Computed values

- clean rutile TiO$_2$(110) slab, ordered monolayer of the carboxylic acid C7H6O2 (R-COOH → RCOO* + H*, R = phenyl, H* on a surface anion), grafting density 2.61 molecules/nm², 1 per simulation cell: rev-vdW-DF2 (remark: not checked against measurements; sensitive to the slab's thickness) reaction energy per molecule (from the uncoated surface and the gas, negative if favourable) -1.93 eV, reaction energy per area (from the uncoated surface and the gas, negative if favourable) -5.0 eV/nm²